hydrogenated amorphous silicon carbide (SiC:H) with 42% H (modelled as Si40C44H60), reaction Si-CH3 + H2O → Si-OH + CH4 of one molecule with one Si-CH3 bond, at one 1.89 Å bond picked as typical, with the attacked Si bonded to 4 C, and the leaving C to 3 H and 1 Si at angles of 104°, 109° and 122° to the bond by r2SCAN on r2SCAN+rVV10 geometries (remark: the same calculation in r2SCAN+rVV10 missed its lab check on reaction energies; the glass is a bond-switching model) => reaction energy (from the free gas and the empty glass, with the by-product removed to the gas, negative if favourable) -1.42 eV
reaction Mo(N(CH3)2)(NH)* + H* → Mo(NH)* + HN(CH3)2* on Mo/N-terminated β-Mo2N(001) by harmonic transition-state theory on RPBE//rev-vdW-DF2 (remark: the saddle is only one stage's, and another may be higher; a much lower path may exist; DFT didn't follow the whole path) => log10 of the forward rate constant in s⁻¹ (200 °C, per site at unit coverages) -6.3, log10 of the forward rate constant in s⁻¹ (300 °C, per site at unit coverages) -2.9, log10 of the forward rate constant in s⁻¹ (400 °C, per site at unit coverages) -0.5
CH₃N(C)CH₃(ads) → CH₃N(C)CH₂(ads) + H(ads) on the W(110) surface by rev-vdW-DF2 (remark: this method missed its lab check) => activation barrier from the adsorbed reactant 0.69 eV
amorphous Ga-Zn-O with Ga:Zn = 1:2, O atom (neighbours Ga at 1.95 Å (which has 4 O), Ga at 1.95 Å (4 O), Ga at 1.97 Å (3 O), Zn at 2.20 Å (4 O); 2.59 Å from the defect) at an O vacancy (charge 0; the missing O was bonded to 2 Ga and 2 Zn; nearest metals Ga at 1.6 Å, Ga at 1.7 Å, Zn at 2.6 Å, Zn at 2.8 Å and Zn at 3.3 Å) by LAK ΔSCF on r2SCAN geometries (remark: not checked against measurements; a learned potential made the glass; includes a lasting rearrangement of the glass) => core-level O 1s binding-energy shift (relative to its element's mean in the defect-free film) 1.10 eV
reaction BClBr₂(g) + e⁻ → BBr₂(g) + Cl⁻(g) by CCSD(T)//ωB97X-D3(BJ) (remark: not checked against measurements) => thermochemical threshold energy at 0 K 1.46 eV
zero-bias MIM junction of FE Hf₀.₅Zr₀.₅O₂(001) (Pca2_1) with W(110) on both sides, 8 cation planes thick, ordered alloy, bcc W strained to fit the film, abrupt single-domain model, polarization counted from cubic fluorite, with W in place of all the outermost cations and 1 O added for each outermost cation at its top interface, polarized toward the top interface, at the interface that the polarization points toward by r2SCAN+rVV10 (remark: not checked against measurements) => distance from the film's outermost cations to the electrode's first plane 2.67 Å, buckling of the electrode's first plane 0.26 Å, Bader charge of the nearer half of the electrode 6.15 e/nm², mean Bader charge of the film's outermost O -1.07 e, greatest height of the film's O beyond its outermost cations 1.46 Å
clean RuAl(110), surface Ru atom (bonded to 6 Al and 4 Ru, and to O of the adsorbate; level with the adsorbate-free surface's top heavy atom; one of 2 alike) beside reacted RuO4 (split into O2Ru (on Al and Ru) and 2 × O (on Al and Ru)), coverage 1.00 × 10¹⁴ cm⁻² by r2SCAN+rVV10 (remark: other products may be lower) => shortest bond length Ru-Al 2.53 Å, longest bond length Ru-Al 2.80 Å, shortest bond length Ru-Ru 2.91 Å, longest bond length Ru-Ru 3.03 Å, bond length Ru-O (to the adsorbate) 2.02 Å
isolated neutral V–Lu diatomic system, lowest-energy state found, with respect to the isolated atoms by scalar-relativistic ωB97M-V (remark: not checked against measurements) => interaction energy (2.2 Å apart) -0.514 eV
zinc-blende SiGe, hydrogen interstitial, ordered alloy, lowest-energy configuration along the migration path by PBEsol (remark: not checked against measurements) => lowest principal value of the elastic dipole (positive if it expands the crystal) (charge +1, Fermi level at the valence band top) 4.2 eV, middle principal value of the elastic dipole (positive if it expands the crystal) (charge +1, Fermi level at the valence band top) 4.2 eV, highest principal value of the elastic dipole (positive if it expands the crystal) (charge +1, Fermi level at the valence band top) 8.4 eV
cleavage of the In–O bond by HBr in water for the In(OH)₂(H₂O)-OIn(OH)₂(H₂O) cluster model of In₂O₃, 3 extra explicit H2O, [preassociated etchant] = 1 M, via initial coordination of the entering group to the metal by ωB97M-V/C-PCM//B3LYP-D4 (remark: this method missed its lab check; a structure keeps a stray imaginary mode; includes the metal's uptake of water; the metal may hold too few waters; forms with a further bridge, which can be much lower, were left out) => Gibbs energy of the intermediate relative to the separated reactants (with the bond whole and a new group other than water on the metal, 25 °C) -152.8 kJ/mol
an O vacancy with added 2 F near the interface of amorphous Al2O3 on amorphous InGaZnO4, 2.4 Å into the amorphous InGaZnO4 from interface 1 by HISS (remark: one site in one model; a nearby site is lower; a lower state of another sort isn't counted; a lower structure may be missing; not checked against measurements) => binding energy (positive if bound) relative to 2 free F atoms (Fermi level at the VBM of amorphous InGaZnO4) 3.97 eV, binding energy (positive if bound) relative to 2 free F atoms (Fermi level at mid-gap of amorphous InGaZnO4) 7.53 eV
gas-phase EI fragmentation pathway PbCl₂ + e⁻ → PbCl + Cl⁺ + 2e⁻ by PBE0-D3(BJ)//ωB97X-D3(BJ) (remark: not checked against measurements) => thermochemical threshold energy at 0 K 16.37 eV